We ran r²SCAN shifted to the HSE06 gap on A-type Tm2SiO5 and found that its refractive index at 589 nm for light polarized at 33° to a is 1.82, its refractive index for 589 nm light polarised parallel to the b-axis is 1.83 and its refractive index (589 nm, 47° from c) is 1.84.
We ran r²SCAN+rVV10 shifted to the HSE06 gap on orthorhombic AlBr2Cl in Amm2 and found that its refractive index n along [100] at λ = 589 nm is 1.90, its refractive index for 589 nm light polarised parallel to the b-axis is 1.84 and its c-axis refractive index at 589 nm is 1.87.
We ran r²SCAN+rVV10 shifted to the HSE06 gap on C12H28BrN in I-4 and found that its n(E ⊥ c) at 589 nm is 1.62 and its c-axis refractive index at 589 nm is 1.61.
We ran r²SCAN shifted to the HSE06 gap on Rb2TiCl2F4 in C2/m and found that its refractive index (589 nm, 23° from c) is 1.59, its refractive index for 589 nm light polarised parallel to the b-axis is 1.61 and its refractive index at 589 nm for light polarized at 20° to a is 1.72.
When Ag2Pb3Br8 in C2/m is calculated with r²SCAN+rVV10 shifted to the HSE06 gap, the refractive index at 589 nm normal to the bc plane is 2.21, the refractive index for 589 nm light polarised parallel to the b-axis is 2.29 and the c-axis refractive index at 589 nm is 2.29.
When trigonal FrCu3S2 in P-3m1 is calculated with r²SCAN+rVV10 shifted to the HSE06 gap, the n(E ⊥ c) at 589 nm is 2.51 and the c-axis refractive index at 589 nm is 2.10.
We ran r²SCAN shifted to the HSE06 gap on monoclinic TlCaF5 in C2/c and found that its c-axis refractive index at 589 nm is 1.50, its refractive index for 589 nm light polarised parallel to the b-axis is 1.50 and its refractive index at 589 nm normal to the bc plane is 1.54.
We ran r²SCAN+rVV10 shifted to the HSE06 gap on BaCuAs in P-6m2 and found that its n(E ⊥ c) at 589 nm is 5.53 and its c-axis refractive index at 589 nm is 4.39.
We ran r²SCAN shifted to the HSE06 gap on monoclinic K2Na3P3O10 in C2/c and found that its refractive index (589 nm, nearly ⊥ ab plane) is 1.51, its refractive index for 589 nm light polarised parallel to the b-axis is 1.53 and its refractive index at 589 nm for light polarized at 7° to a is 1.53.
We ran r²SCAN+rVV10 shifted to the HSE06 gap on orthorhombic CsCuMnSe2 in Cmme and found that its refractive index n along [100] at λ = 589 nm is 2.51, its refractive index for 589 nm light polarised parallel to the b-axis is 2.33 and its c-axis refractive index at 589 nm is 2.45.
When orthorhombic KCaCl3 in Cmcm is calculated with r²SCAN+rVV10 shifted to the HSE06 gap, the refractive index n along [100] at λ = 589 nm is 1.67, the refractive index for 589 nm light polarised parallel to the b-axis is 1.66 and the c-axis refractive index at 589 nm is 1.66. Experimentally, KCaCl3 (chlorocalcite, Pnma) has a refractive index of 1.568 (at 589 nm, mean index, very low birefringence).
We ran r²SCAN+U shifted to the HSE06 gap on tetragonal TiVMoO6 in P42nm and found that its n(E ⊥ c) at 589 nm is 2.84 and its c-axis refractive index at 589 nm is 2.87.